DFT results

crystal  symmetry  method  result
TlAsP2Se6  P2_1  MACE-MPA-0 (machine-learned potential)  formation energy from the elements -0.18 eV/atom
Cu2InAlS2Se2  P1  DFT (r2SCAN)  mh* (harmonic average over directions) 0.507 m_0